DFT results

NiSi (Pmmn, orthorhombic), +2.4% (100) biaxial strain
functional: PET-MAD-S 1.6 (machine-learned potential)
lowest Γ-point phonon frequency excluding acoustic modes (imaginary reported as negative): 171.0 1/cm